{"formula": "interstitial H in amorphous InGaZnO4 of low density (5.24 g/cm³)", "case": "168-atom sample no. 8", "xc": "DD-PBE0 + transition-state theory with r2SCAN prefactors", "remark": "a learned potential made the glass; the activation energy is too high, to judge by measurements", "log10 of the defect diffusion coefficient in cm²/s for charge state +1 at 100 °C": -20.2, "log10 of the defect diffusion coefficient in cm²/s for charge state +1 at 200 °C": -16.3, "log10 of the defect diffusion coefficient in cm²/s for charge state +1 at 300 °C": -13.8, "log10 of the defect diffusion coefficient in cm²/s for charge state +1 at 400 °C": -12.1}